DFT results

HF on α-cristobalite SiO2(101) with 4.9 F/nm², coverage 0.61 per nm², intact
functional: r2SCAN+rVV10
net Bader charge on the adsorbate: -0.02 e
vacuum level shift on adsorption: 0.11 eV

the reaction O2* → 2 O* on Ru(0001) precovered with 1.3 dmbd per nm², 1.59 nm² cell, dmbd: 2,3-dimethylbutadiene
functional: RPBE//rev-vdW-DF2
remark: any barrier to entering the layer is left out
energy of the transition state relative to the gas-phase reactant: -1.49 eV

hydroxyl-covered monoclinic HfO2(-111) with OH densities of 2.3 nm⁻² (terminal) and 2.3 nm⁻² (bridging), C atom (bonded to 3 H and N; one of 2 alike) of intact adsorbed SiMe3(NMe2), coverage 0.76 per nm²
functional: r2SCAN+rVV10
shortest bond length C-H: 1.09 Å
longest bond length C-H: 1.10 Å
bond length C-N: 1.49 Å
height above the adsorbate-free surface's top heavy atom: 1.4 Å

amorphous GeS2, reaction S-S + HF → S-F + H-S of one molecule with one S-S bond, at one 2.05 Å bond picked for a low transition state and as typical, with the attacked S bonded to 1 S and 1 Ge, and the leaving S to 1 S and 1 Ge at an angle of 100° to the bond, at the transition state
functional: r2SCAN+rVV10
remark: a learned potential made the glass; other bonds change too; the highest of 2 saddles; a higher saddle may lie on the way
imaginary wavenumber with the rest of the glass held still: 149 cm-1
distance from the attacked S to the leaving S: 3.40 Å
distance from the attacked S to the molecule's F: 1.97 Å
distance from the molecule's F to the transferred H: 2.63 Å
distance from the leaving S to the transferred H: 1.35 Å

gaseous CH2SH, name: sulfanylmethyl radical
functional: ωB97X-D3(BJ)
zero-point energy: 0.869 eV
lowest harmonic wavenumber: 175 cm-1
highest harmonic wavenumber: 3329 cm-1

isolated neutral Ti–Ga diatomic system, lowest electronic state found, head-on collision, by centre-of-mass energy
functional: scalar-relativistic Hartree-Fock
remark: not checked against measurements
distance of closest approach (at 1000 eV): 0.526 Å
distance of closest approach (at 3000 eV): 0.3644 Å

an extra F atom in amorphous Ti35Si22N43, mean over cells, without zero-point energy
functional: RPBE on rescaled r2SCAN geometries
remark: not checked against measurements; for H in metallic glasses such barriers are mostly above the measured ones; a learned potential made the glass
activation energy of permeation (per atom, from F2 gas): -1.36 eV

isolated neutral Cd–Os diatomic system, lowest electronic state found, relative to the separate atoms
functional: scalar-relativistic MP2
remark: not checked against measurements
interaction energy (0.9 Å apart): 442.5 eV
interaction energy (1 Å apart): 275.7 eV

Sc in place of Ti at the 180° domain wall on (100) in tetragonal PbTiO3, with a and b clamped to SrTiO3, charge -1, defect at (0.5, 0.5, 0.5) of the non-polar parent's cell, one defect per 65 Å² of wall
functional: r2SCAN+rVV10
shortest bond of Sc (at its best place at the wall): 2.02 Å
Bader charge of Sc (at its best place at the wall): 2.09 e
shortest bond of Sc (in its preferred domain): 1.98 Å
Bader charge of Sc (in its preferred domain): 2.08 e

gaseous RhF(CO)3⁻, doublet, anion of: tricarbonylfluororhodium
functional: ωB97X-D3(BJ)
zero-point energy: 0.662 eV
lowest harmonic wavenumber: 26 cm-1
highest harmonic wavenumber: 2090 cm-1

Mo(110), with half a layer of O in threefold hollows (2×1), surface Mo atom (bonded to 2 O and 10 Mo, and to O of the adsorbate; 1.1 Å below the adsorbate-free surface's top heavy atom) beside reacted SiMe3(OEt) (split into C3H9Si (on O) and C2H5O (on Mo)), coverage 0.89 per nm²
functional: r2SCAN+rVV10
remark: other products may be lower
shortest bond length Mo-O: 2.03 Å
longest bond length Mo-O: 2.25 Å
shortest bond length Mo-Mo: 2.67 Å
longest bond length Mo-Mo: 3.18 Å
bond length Mo-O (to the adsorbate): 2.22 Å

the gas-phase ligand exchange SiH3N(CH3)2 + SiH2I2 → SiH3I + SiH2IN(CH3)2
functional: ωB97X-D3(BJ)
Si-I distance (new bond in the first product): 2.42 Å
Si-I Mayer bond order (new bond in the first product): 1.14
Hirshfeld charge on the Si in the first product: 0.28 e
Si-N distance (new bond in the second product): 1.70 Å
Si-N Mayer bond order (new bond in the second product): 1.20
Hirshfeld charge on the Si in the second product: 0.32 e